First-principles data

Compound & Case & Theory & Remark & Result \\
\hline
a Ga vacancy near the interface of pseudomorphic Al0.5Ga0.5N on GaN(0001) & 1.0 Å into the GaN from interface 1, the Ga face, (0001), of GaN against Al0.5Ga0.5N, at a site bonded to 4 N & HSE06 & one site in one model; the defect moves or rebonds away from this site; includes a wider rearrangement of the stack; this method missed its lab check & +3/0 trap level above the GaN valence band edge 0.82 eV; CTL (+3/0) depth below the GaN CBM 2.40 eV; +3/0 trap level above the Al$_{0.5}$Ga$_{0.5}$N valence band edge 1.19 eV; CTL (+3/0) depth below the Al$_{0.5}$Ga$_{0.5}$N CBM 2.96 eV \\
single aluminum vacancy near the interface of fully strained Al$_{0.25}$Ga$_{0.75}$N on (0001)-oriented GaN & GaN (000$\bar{1}$) N-face against Al$_{0.25}$Ga$_{0.75}$N, interface 2, 6.1 Å into Al$_{0.25}$Ga$_{0.75}$N, site bonded to 4 N & r2SCAN & one site in one model; the same calculation in HSE06 missed its lab check & 0/-1 trap level above the GaN valence band edge 0.90 eV; -1/-2 trap level above the GaN valence band edge 1.30 eV \\
V_N–O pair near the Si$_{3}$N$_{4}$/GaN heterointerface on the polar faces & interface 1, GaN (0001) (Ga face)/amorphous Si$_{3}$N$_{4}$, d = 1.5 Å into the Si$_{3}$N$_{4}$ & TASK & one site in one model; a metastable level in HSE06; the defect moves or rebonds away from this site; the same calculation in HSE06 missed its lab check & +1/0 trap level above the GaN valence band edge 2.70 eV \\
near-interface V_Ga at Al$_{2}$SiO$_{5}$/GaN(0001) & 3.5 Å into GaN from interface 1, Ga-face GaN (0001) / Al$_{2}$SiO$_{5}$, 4-fold N coordination & r2SCAN & one site in one model; a metastable level in HSE06; includes a wider rearrangement of the stack; the same calculation in HSE06 missed its lab check & +1/0 trap level above the GaN valence band edge 1.28 eV \\
O vacancy with 2 H atoms added near the interface between SiO$_{2}$ and GaN(1$\bar{1}$00) & z = 0.7 Å into amorphous SiO$_{2}$, with z = 0 at interface 1 & HSE06 & one site in one model; a metastable level; the passivant doesn't stay bonded at the defect; this method missed its lab check & +4/+3 trap level above the GaN valence band edge 1.37 eV \\
O interstitial near the HfO$_{2}$/GaN(0001) interface & 0.3 Å into the GaN from interface 1, the Ga face, (0001), of GaN against HfO2, bonded to 1 Ga + 1 N at charge 0, bonded to 1 Ga + 2 Hf at charge -2 & HSE06 & one site in one model; the defect moves or rebonds away from this site; its depth differs with its charge; this method missed its lab check & 0/-2 trap level above the GaN valence band edge 1.20 eV; CTL (0/-2) depth below the GaN CBM 2.01 eV; thermodynamic charge-state transition energy (0/-2) measured from the valence band top of amorphous HfO$_{2}$ 2.25 eV; CTL (0/-2) depth below the a-HfO$_{2}$ CBM 3.30 eV \\
Ca on Ga's site with added H near the interface of Al2O3 on GaN(0001) & 3.3 Å deep in GaN, interface 1, Ga-face (0001) GaN/Al$_{2}$O$_{3}$ & HSE06 & one site in one model; a metastable level; its depth differs with its charge; this method missed its lab check & +1/0 trap level above the GaN valence band edge 0.09 eV \\